| formula | symmetry | method | result |
|---|---|---|---|
| NbPd₅Al | #123 | OFR2 | density of states within about 0.4 eV of the Fermi level 0.485 states/eV per atom |
| Hg₂ZnS₃ | #36 | HSE06 | lattice constant a 12.19 Å; lattice constant b 7.044 Å; lattice constant c 6.638 Å; density 6.559 g/cm³; mean distance to the nearest neighbour 2.421 Å; shortest distance between two atoms 2.351 Å |